formula & symmetry & functional & result \\
\hline
Cs$_{2}$F$_{4}$V & I4/mmm & r2SCAN+U & average vibrational frequency of the cesium atoms 73 cm-1; average vibrational frequency of the vanadium atoms 250 cm-1; average vibrational frequency of the fluorine atoms 236 cm-1 \\
Ba2Ca2BiSbO & I4mm & r2SCAN+rVV10 & average vibrational frequency of the barium atoms 84 cm-1; average vibrational frequency of the calcium atoms 175 cm-1; average vibrational frequency of the bismuth atoms 74 cm-1; average vibrational frequency of the antimony atoms 98 cm-1; average vibrational frequency of the oxygen atoms 257 cm-1 \\
Ga$_{3}$Ti$_{2}$Zr$_{3}$ & P6$_{3}$/mcm & r2SCAN & average vibrational frequency of the zirconium atoms 154 cm-1; average vibrational frequency of the titanium atoms 204 cm-1; average vibrational frequency of the gallium atoms 165 cm-1 \\
B$_{6}$Co$_{21}$Sn$_{2}$ & Fm$\bar{3}$m & r2SCAN & ⟨ω$_{ph}$⟩ 262 cm-1; Debye temperature from the mean phonon frequency 503 K; zero-point vibrational energy (ZPVE) 48.8 meV/atom; constant-volume specific heat (Cv, 298 K) 0.403 J/(g K) \\
MnO$_{2}$ & P4$_{2}$/m & r2SCAN+U & average vibrational frequency of the manganese atoms 341 cm-1; average vibrational frequency of the oxygen atoms 501 cm-1 \\
Co(BF4)2 & C2/c & r2SCAN+U+rVV10 & average vibrational frequency of the cobalt atoms 197 cm-1; average vibrational frequency of the boron atoms 893 cm-1; average vibrational frequency of the fluorine atoms 373 cm-1 \\
α-AgGaO$_{2}$ & - & r2SCAN & average vibrational frequency of the silver atoms 126 cm-1; average vibrational frequency of the gallium atoms 234 cm-1; average vibrational frequency of the oxygen atoms 470 cm-1 \\
GaSb$_{2}$Ti$_{5}$ & I4/mcm & r2SCAN & average vibrational frequency of the titanium atoms 213 cm-1; average vibrational frequency of the gallium atoms 185 cm-1; average vibrational frequency of the antimony atoms 144 cm-1 \\
Cr$_{3}$InS$_{8}$Zn$_{2}$ & R$\bar{3}$m & r2SCAN & average vibrational frequency of the zinc atoms 144 cm-1; average vibrational frequency of the indium atoms 129 cm-1; average vibrational frequency of the chromium atoms 233 cm-1; average vibrational frequency of the sulfur atoms 271 cm-1 \\
MgCr2V2S8 & Imm2 & r2SCAN & ⟨ω$_{ph}$⟩ 242 cm-1; Debye temperature from the mean phonon frequency 464 K; maximum phonon gap 23 cm-1; zero-point vibrational energy (ZPVE) 45.0 meV/atom; constant-volume specific heat (Cv, 298 K) 0.587 J/(g K) \\
Sr4SnSe5 & I4 & r2SCAN+rVV10 & average vibrational frequency of the strontium atoms 116 cm-1; average vibrational frequency of the tin atoms 80 cm-1; average vibrational frequency of the selenium atoms 119 cm-1 \\
Ca$_{6}$GaN$_{5}$ & P6$_{3}$/mcm & r2SCAN & average vibrational frequency of the calcium atoms 213 cm-1; average vibrational frequency of the gallium atoms 228 cm-1; average vibrational frequency of the nitrogen atoms 390 cm-1 \\
Br$_{2}$CdO$_{2}$Pb$_{2}$ & C2/m & r2SCAN+rVV10 & average vibrational frequency of the lead atoms 82 cm-1; average vibrational frequency of the cadmium atoms 114 cm-1; average vibrational frequency of the oxygen atoms 365 cm-1; average vibrational frequency of the bromine atoms 91 cm-1 \\
orthorhombic perovskite O$_{3}$SrTc & Pnma & r2SCAN & average vibrational frequency of the strontium atoms 129 cm-1; average vibrational frequency of the technetium atoms 255 cm-1; average vibrational frequency of the oxygen atoms 410 cm-1 \\
Ag$_{3}$RbS$_{2}$ & C2/m & r2SCAN & average vibrational frequency of the rubidium atoms 69 cm-1; average vibrational frequency of the silver atoms 76 cm-1; average vibrational frequency of the sulfur atoms 200 cm-1 \\
CsGdS$_{2}$ & P6$_{3}$/mmc & r2SCAN+rVV10 & average vibrational frequency of the cesium atoms 67 cm-1; average vibrational frequency of the gadolinium atoms 108 cm-1; average vibrational frequency of the sulfur atoms 212 cm-1 \\
stannite Cu$_{2}$HgSiTe$_{4}$ & - & r2SCAN+rVV10 & average vibrational frequency of the copper atoms 128 cm-1; average vibrational frequency of the mercury atoms 61 cm-1; average vibrational frequency of the silicon atoms 309 cm-1; average vibrational frequency of the tellurium atoms 117 cm-1 \\
PdPtS$_{2}$ & Pmmm & r2SCAN & average vibrational frequency of the palladium atoms 156 cm-1; average vibrational frequency of the platinum atoms 123 cm-1; average vibrational frequency of the sulfur atoms 345 cm-1 \\
Mg2B25 & P-4n2 & r2SCAN & average vibrational frequency of the magnesium atoms 305 cm-1; average vibrational frequency of the boron atoms 696 cm-1 \\
Ba$_{4}$F$_{6}$O & P6$_{3}$mc & r2SCAN & average vibrational frequency of the barium atoms 101 cm-1; average vibrational frequency of the oxygen atoms 370 cm-1; average vibrational frequency of the fluorine atoms 187 cm-1 \\
Ba$_{2}$GeS$_{2}$Se$_{2}$ & P2$_{1}$/m & r2SCAN+rVV10 & average vibrational frequency of the barium atoms 82 cm-1; average vibrational frequency of the germanium atoms 212 cm-1; average vibrational frequency of the selenium atoms 118 cm-1; average vibrational frequency of the sulfur atoms 233 cm-1 \\
ClNTh & P4/nmm & r2SCAN & average vibrational frequency of the thorium atoms 124 cm-1; average vibrational frequency of the nitrogen atoms 480 cm-1; average vibrational frequency of the chlorine atoms 153 cm-1 \\
Ag$_{2}$AlMnTe$_{4}$ & I$\bar{4}$ & r2SCAN+rVV10 & average vibrational frequency of the silver atoms 84 cm-1; average vibrational frequency of the manganese atoms 165 cm-1; average vibrational frequency of the aluminum atoms 269 cm-1; average vibrational frequency of the tellurium atoms 103 cm-1 \\
CdLaOSb & P4/nmm & r2SCAN & average vibrational frequency of the lanthanum atoms 115 cm-1; average vibrational frequency of the cadmium atoms 95 cm-1; average vibrational frequency of the antimony atoms 107 cm-1; average vibrational frequency of the oxygen atoms 316 cm-1 \\
cubic perovskite MnO$_{3}$Sr & - & r2SCAN+U & average vibrational frequency of the strontium atoms 149 cm-1; average vibrational frequency of the manganese atoms 311 cm-1; average vibrational frequency of the oxygen atoms 392 cm-1 \\
AsCoLi & P4/nmm & r2SCAN & average vibrational frequency of the lithium atoms 297 cm-1; average vibrational frequency of the cobalt atoms 207 cm-1; average vibrational frequency of the arsenic atoms 175 cm-1 \\
MnMoO$_{6}$Te & P2$_{1}$2$_{1}$2 & r2SCAN+U+rVV10 & average vibrational frequency of the manganese atoms 186 cm-1; average vibrational frequency of the molybdenum atoms 281 cm-1; average vibrational frequency of the tellurium atoms 179 cm-1; average vibrational frequency of the oxygen atoms 426 cm-1 \\
I$_{2}$OTa & C2/m & r2SCAN+rVV10 & average vibrational frequency of the tantalum atoms 150 cm-1; average vibrational frequency of the oxygen atoms 398 cm-1; average vibrational frequency of the iodine atoms 105 cm-1 \\
AuCu$_{2}$F$_{8}$ & P$\bar{1}$ & r2SCAN+rVV10 & ⟨ω$_{ph}$⟩ 277 cm-1; Debye temperature from the mean phonon frequency 532 K; maximum phonon gap 21 cm-1; zero-point vibrational energy (ZPVE) 51.5 meV/atom; constant-volume specific heat (Cv, 298 K) 0.484 J/(g K) \\
Ba$_{2}$GeTe$_{5}$ & Cm & r2SCAN+rVV10 & average vibrational frequency of the barium atoms 64 cm-1; average vibrational frequency of the germanium atoms 173 cm-1; average vibrational frequency of the tellurium atoms 86 cm-1 \\
AlO$_{6}$Y$_{3}$ & Cmc2$_{1}$ & r2SCAN & average vibrational frequency of the yttrium atoms 195 cm-1; average vibrational frequency of the aluminum atoms 478 cm-1; average vibrational frequency of the oxygen atoms 433 cm-1 \\
CrSe$_{3}$Si & R$\bar{3}$ & r2SCAN+rVV10 & average vibrational frequency of the chromium atoms 213 cm-1; average vibrational frequency of the silicon atoms 377 cm-1; average vibrational frequency of the selenium atoms 156 cm-1 \\